Computed values

Compound & Space group & System & Functional & Remark & Result \\
\hline
trigonal S1 Se5 Zr3 & P3m1, #156 & (0001) plane strained biaxially by -1% & GFN1-xTB (tight binding) & doubtful: it relaxed to a cell whose proportions differ from the given one's by over 8% & lowest optical phonon at the zone centre (negative if imaginary) 18.38 cm⁻¹ \\
cubic C2 P4 Si1 & Pn-3m, #224 & - & PET-MAD-S 1.6 (machine-learned potential) & - & lowest optical phonon at the zone centre (negative if imaginary) -272.5 cm⁻¹ \\
trigonal As2 In3 N1 & P3m1, #156 & - & PET-OMat-S (machine-learned potential) & - & lowest optical phonon at the zone centre (negative if imaginary) 27.14 cm⁻¹ \\
hexagonal C1 Pb1 V2 & P6_3/mmc, #194 & using the V2CSn cell parameters & HSE06 hybrid DFT & - & lowest optical phonon at the zone centre (negative if imaginary) 56.55 cm⁻¹ \\
cubic Cr1 Ge1 & P2_13, #198 & (001) plane strained biaxially by +1.5% & DFT (PBEsol) & - & lowest optical phonon at the zone centre (negative if imaginary) 128.6 cm⁻¹ \\
tetragonal Al3 Ba1 Pt1 & I4mm, #107 & using the BaPtSi3 cell parameters & MACE-MPA-0 (machine-learned potential) & - & lowest optical phonon at the zone centre (negative if imaginary) 78.45 cm⁻¹ \\
rhombohedral Ir1 Li1 O2 & R-3m, #166 & - & DFT (PBEsol) & - & lowest optical phonon at the zone centre (negative if imaginary) -30.32 cm⁻¹; mean electronic relative permittivity 6.789; long-wavelength refractive index (mean over directions) 2.606; birefringence (extraordinary less ordinary index) -0.810 \\
Ba3SrO4 & Pm-3m & +4.5% shear strain between [110] and [001] & DFT (PBEsol) & - & lowest optical phonon at the zone centre (negative if imaginary) -94.70 cm⁻¹; mean electronic relative permittivity 4.203; long-wavelength refractive index (mean over directions) 2.050 \\
monoclinic F8 In1 Pd2 & C2/m, #12 & -1% [010] uniaxial strain & r2SCAN meta-GGA & - & lowest optical phonon at the zone centre (negative if imaginary) 66.87 cm⁻¹ \\
trigonal ordered Ti0.8Zr0.2SSe & P3m1, #156 & - & r2SCAN+rVV10 & - & lowest optical phonon at the zone centre (negative if imaginary) 16.76 cm⁻¹ \\
NaLiSc2Te4 & I-4 & - & r2SCAN meta-GGA & - & lowest optical phonon at the zone centre (negative if imaginary) 40.54 cm⁻¹; mean electronic relative permittivity 5.053; long-wavelength refractive index (mean over directions) 2.248; birefringence (extraordinary less ordinary index) 0.047 \\
YScGe2O7 & C2 & - & MACE-MPA-0 (machine-learned potential) & - & lowest optical phonon at the zone centre (negative if imaginary) 92.89 cm⁻¹ \\
orthorhombic Ga1 Ti5 & Cmmm, #65 & uniaxial ε_[001] = +3%, ε_⊥ = 0 & DFT (PBEsol) & - & lowest optical phonon at the zone centre (negative if imaginary) 152.3 cm⁻¹ \\
trigonal S3 Se5 Sn3 Ti1 & P3m1, #156 & +1.6% [1-100] uniaxial strain & PET-MAD-S 1.6+D3(BJ) (machine-learned potential) & - & lowest optical phonon at the zone centre (negative if imaginary) 15.61 cm⁻¹ \\
rhombohedral ordered In0.6Ga0.4P0.4Sb0.6 & R3m, #160 & - & GAM & - & lowest optical phonon at the zone centre (negative if imaginary) 28.39 cm⁻¹ \\
trigonal Al2 Si2 Zr1 & P-3m1, #164 & - & DFT (PBEsol) & - & lowest optical phonon at the zone centre (negative if imaginary) 164.4 cm⁻¹ \\
trigonal Ge4 Pb3 Sn1 & P3m1, #156 & - & PET-MAD-S 1.6 (machine-learned potential) & - & lowest optical phonon at the zone centre (negative if imaginary) 18.89 cm⁻¹ \\
Mg5ScPd3Zn3 & Imm2 & - & PET-OMat-S (machine-learned potential) & - & lowest optical phonon at the zone centre (negative if imaginary) 11.87 cm⁻¹ \\
rhombohedral Ge7 S2 Se1 Te4 & R3m, #160 & - & DFT (PBEsol) & - & lowest optical phonon at the zone centre (negative if imaginary) 24.78 cm⁻¹ \\
27R-SiC & - & +3% [1-100] uniaxial strain & non-SCC DFTB (tight binding) & - & lowest optical phonon at the zone centre (negative if imaginary) 94.74 cm⁻¹ \\
PtAgCuAl & P42/mmc & - & DFT (PBEsol) & - & lowest optical phonon at the zone centre (negative if imaginary) 75.30 cm⁻¹ \\
In2Te5 & I4/m & - & PET-OMAD-S (machine-learned potential) & - & lowest optical phonon at the zone centre (negative if imaginary) 39.30 cm⁻¹ \\
cubic Bi1 In1 O2 Y6 & Fm-3m, #225 & -0.5% [110] uniaxial strain & DFT (PBEsol) & - & lowest optical phonon at the zone centre (negative if imaginary) 68.34 cm⁻¹ \\
rhombohedral K1 Sc1 Se2 & R3m, #160 & - & r2SCAN meta-GGA & - & lowest optical phonon at the zone centre (negative if imaginary) 62.28 cm⁻¹; mean electronic relative permittivity 5.348; long-wavelength refractive index (mean over directions) 2.313; birefringence (extraordinary less ordinary index) -0.453 \\